Computed values

tetragonal PtNiS₂ (space group P4₂/m) was studied in DFT (r2SCAN), where its ΔH_f equals -0.42 eV/atom.

Within DFT (PBEsol), rhombohedral Al₃CuSe (space group R3̄m) is found to have a ΔH_f of -0.28 eV/atom.

Within r2SCAN+U, rhombohedral SrMnC₂O₆ (space group R3̄) is found to have a ΔH_f of -2.18 eV/atom.

Sc2Ti5Ge2N10 (space group P-3m1) was studied in r2SCAN+rVV10, where its ΔH_f equals -1.58 eV/atom.

Within DFT (r2SCAN), trigonal Re₂W₂C (space group P3̄m1) is found to have a ΔH_f of 0.12 eV/atom.

tetragonal Ga₂ZnMo (space group I4/mmm) was studied in OFR2, where its ΔH_f equals -0.14 eV/atom.

Within DFT (r2SCAN), Pt2Ag2Be (space group P63/mmc) is found to have a ΔH_f of -0.32 eV/atom.

monoclinic PtCo₂Cs₂Te₆ (space group P2₁/c) was studied in DFT (r2SCAN), where its ΔH_f equals -0.51 eV/atom.

Within DFT (r2SCAN), orthorhombic VCrO₄ (space group Cmmm) is found to have a ΔH_f of -2.43 eV/atom.

trigonal SnIn₂Te₃ (space group P3̄m1) was studied in r2SCAN+rVV10, where its ΔH_f equals -0.34 eV/atom.

Within DFT (r2SCAN), rhombohedral GaBe₂F₇ (space group R3̄) is found to have a ΔH_f of -3.25 eV/atom.

orthorhombic Bi₂La (space group Pnnm) was studied in r2SCAN+rVV10, where its ΔH_f equals -0.89 eV/atom.